DFT results

crystal; space group; case; theory; remark; result
Ti4RhCo; P4/mmm; (101) surface, 11.4 Å film; DFT-LDA; doubtful: it includes the strain energy of another functional's geometry; surface energy 2.74 J/m²
HfCoAl(101̄0); P6̄2m; t_film = 11.8 Å; SCAN+rVV10; doubtful: it includes the strain energy of another functional's geometry; surface energy 2.58 J/m²
TiNb2TaC4; P4/mmm; -; HSE06 hybrid DFT; -; density of states within about 0.4 eV of the Fermi level 0.301 states/eV per atom
Sc6Pd4CuAg; I4/mmm; -; PET-MAD-S 1.6 (machine-learned potential); -; "transverse speed of sound in a polycrystal 2.428 km/s; elastic Debye temperature 308.2 K"
CdZn₂S₂Te(112̄0); P3m1; t_film = 4.1 Å; HSE06 hybrid DFT; -; ionization energy 6.39 eV
diplatinum silicide; I4/mmm; Sb-on-Pt substitution, site fraction 1/16; HSE06 hybrid DFT; -; density of states within about 0.4 eV of the Fermi level 0.279 states/eV per atom
Y₄PSe₂S; P2/m; Cl-on-S substitution, site fraction 1/4; BEEF-vdW; -; density of states within about 0.4 eV of the Fermi level 0.404 states/eV per atom
ScZrIn; P6₃/mmc; -; HSEsol; -; density of states within about 0.4 eV of the Fermi level 0.956 states/eV per atom
Cd₂HgSe₂Te(010); Imm2; t_film = 11.1 Å; HSE06 hybrid DFT; -; electron affinity 4.29 eV
Mo₂SSe₂Te; Cm; freestanding sheet, 2-layer; r2SCAN+D3(BJ); doubtful; electron affinity 4.32 eV
barium molybdate(VI); C2/c; Si-on-Mo substitution, site fraction 1/4; rMS-RPBEl; -; "net spin moment of the cell 2 μB; largest spin moment on one atom 0.455 μB"
BAl₄PSb₂As₂; Pm; -; MACE-MPA-0 (machine-learned potential); -; formation energy -0.14 eV per atom